Calculated properties

With DFT (PBEsol), we obtain for Rb2Fe3IrAs4 [C222] (remark: doubtful) a bulk modulus of 51 GPa.
Calculations on Ge2Sb2S2Te3 [R3m] with rev-vdW-DF2 yield a bulk modulus of 34 GPa.
Calculations on Ir2AuZn3 [P4/mmm] with hybrid DFT (HSE06) yield a bulk modulus of 182 GPa.
With DFT (PBEsol), we obtain for ordered TiPtAgIn0.5Al0.5 [P-4m2] a bulk modulus of 160 GPa.
Calculations on In1 O8 Rh2 Sc1 Zn2 [C2/m] with HSEsol yield a bulk modulus of 190 GPa.
Calculations on YSc3C2Se2 [P3m1] with DFT (PBEsol) yield a bulk modulus of 118 GPa.
Calculations on ordered Cs1.5K0.5AuP [Pm] with DFT (PBEsol) yield a bulk modulus of 20 GPa.
Calculations on Ag1 Al6 Ir1 Ni2 Pt2 [I4mm] with DFT (PBEsol) yield a bulk modulus of 182 GPa.
With DFT (PBEsol), we obtain for ScPdCoIn [F-43m] a bulk modulus of 134 GPa.
With DFT (PBEsol), we obtain for Al1 Bi1 Ga1 Sb1 [Cc] a bulk modulus of 47 GPa.
With MACE-MPA-0 (machine-learned potential), we obtain for Ag1 Cu1 Ge2 N2 O2 [Pm] a bulk modulus of 60 GPa.
With DFT (r2SCAN), we obtain for ordered Hf0.5Zr0.5B2 [P6/mmm] a bulk modulus of 252 GPa.